First-principles data

formula & case & functional & remark & log10 of the forward rate constant in s⁻¹ (200 °C) & log10 of the forward rate constant in s⁻¹ (300 °C) & log10 of the forward rate constant in s⁻¹ (400 °C) \\
\hline
reaction Ru(EtCp)(dmpd)* → Ru(CH3C(CH2)CC(CH2)CH3)(EtCp)* + H* on Ru(10-11) & dmpd: 2,4-dimethylpentadienyl & harmonic transition-state theory on RPBE//rev-vdW-DF2 & the reactant is unbound in this method, so this means little & 7.9 & 9.0 & 9.8 \\